Calculated properties

compound, case, theory, remark, transition level above valence band of Si0.75Ge0.25 (0/-1) [eV]
a Ge vacancy near the interface of SiO2 on Si0.75Ge0.25(110) strained to Si, "2.8 Å into the Si0.75Ge0.25 from interface 1, at a site bonded to 4 Si", HISS, one site in one model; includes a wider rearrangement of the stack; not converged with the cell's size; the same calculation in HSE06 missed its lab check, 0.83